Computed values

[HSE06] tetragonal tin germanide (Sn3Ge5) (No. 121) (remark: doubtful: the cell and its end members may not have kept one structure): energy of mixing from Sn and Ge in the I41/amd structure = 36.55 meV/atom